Simulation summary

In7P6As (P1)
functional: HSE06
theoretical maximum gap around the Fermi energy: 1.311 eV
theoretical energy gap between occupied and unoccupied states: 1.311 eV

hexagonal WSi2 (P6222), gold substitutional on silicon, sublattice concentration 1/18
functional: PET-OMat-S (machine-learned potential)
substitution energy: 1.42 eV

GdNbO4 (C2/c), Au substituting for Nb, 1 in 4
functional: PBEsol
net spin magnetisation per cell: 28 Bohr magnetons
max. atomic spin moment ms: 6.855 Bohr magnetons

rhombohedral Cs2TlTiCl6 (R-3), selenium substitutional on chlorine, sublattice concentration 1/18
functional: HSE06
theoretical energy gap between occupied and unoccupied states: 2.434 eV
net spin magnetisation per cell: 2 Bohr magnetons
max. atomic spin moment ms: 0.876 Bohr magnetons

tetragonal LaNiAgSi2 (P4/nmm), neutral silver vacancy, 30-atom host supercell
functional: r²SCAN+rVV10
density of electronic states g(E) within roughly 0.4 eV on either side of the Fermi level: 0.395 states/eV per atom

trigonal Hf6FeTe2 (P31m), phosphorus substitutional on tellurium, sublattice concentration 1/6
functional: LDA
density of electronic states g(E) within roughly 0.4 eV on either side of the Fermi level: 0.718 states/eV per atom

tetragonal MnGaGe (P4/nmm), silver substitutional on manganese, sublattice concentration 1/8
functional: PBEsol
remark: doubtful
net spin magnetisation per cell: 11.39 Bohr magnetons

rhombohedral BiInF6 (R-3), neutral indium vacancy, 32-atom host supercell
functional: LDA
net spin magnetisation per cell: 3 Bohr magnetons
max. atomic spin moment ms: 0.275 Bohr magnetons

tetragonal MgSc2Ru4Al (P4/mmm), tin substitutional on aluminum, sublattice concentration 1/4
functional: HSE06
substitution energy: 0.27 eV

trigonal AlGeO3 (P-31m), (11-20)-oriented surface, 9.7 Å slab
functional: LDA
remark: doubtful: it includes the strain energy of another functional's geometry
E_surf: 1.65 J/m2

orthorhombic LaCrS3 (Pnma), (0 0 1)-oriented surface, 19.4 Å slab
functional: r2SCAN
ionization potential: 4.75 eV

δ-AuSn, titanium substitutional on tin, Ti doping level: 6.25%
functional: TPSS
density of electronic states g(E) within roughly 0.4 eV on either side of the Fermi level: 0.434 states/eV per atom
degree of spin polarisation around EF: 12.35 %
net spin magnetisation per cell: 1.318 Bohr magnetons
max. atomic spin moment ms: 1.001 Bohr magnetons